At the r²SCAN+rVV10 level, CdGaON (Pca2_1) shows an average volume per atom of 13.3 Å³ per atom.